{"compound": "cubic K₂LaSb₃O₁₀", "space_group": "P23, #195", "system": "ion: K, by: vacancy, directions: 1", "method": "r2SCAN (on a learned potential's structures, which DFT didn't relax again where its forces were small, with any size correction from that potential's own relaxations)", "diffusion barrier of potassium vacancies along the easiest route [eV]": 6.38}